Calculated properties

KRhTe2 (R-3m) by r2SCAN => calculated min. direct gap 0.965 eV
Re9C2N (P-62m) by HSE06 => cell volume per atom 12.1 Å³/atom
Sn₂PtS₄Se₂ (#12), +1% biaxial strain in the (100) plane by r²SCAN+D3(BJ) => maximum first-shell bond length around sulfur 2.599 angstrom, out-of-plane strain ε_⊥ for the (100) orientation -1.438 %
SrCaAsBr (#160) by PBEsol => bulk modulus 32 GPa
TiMo3S5Te3 (P3m1) by r²SCAN+D3(BJ) => min. optical phonon freq. at Γ (imag. as negative) 18.17 1/cm
SrWO₄ (#13) by AM05 => relative energy E_rel (reference: I41/a structure) 44.43 meV atom⁻¹
TiPd₄ (#87) by r2SCAN (remark: without LO-TO splitting) => highest optical phonon frequency at Γ 195 1/cm
CaN₆ (#70) by r2SCAN => cell volume per atom 13.2 Å³/atom
YBS₃ (#12), +2.25% biaxial strain in the (001) plane by r2SCAN => cell volume per atom 18.6 Å³/atom
TaWAu₈ (#65) by OFR2 => DOS within ~0.2 eV of E_F 0.428 states/eV per atom
AgAuAl₂O₄ (#187) by PBEsol+D3 => cell volume per atom 10.9 Å³/atom
Ta₂PtPd (#65), +1% biaxial strain in the (001) plane by PBEsol (remark: doubtful) => strain energy 4.936 meV atom⁻¹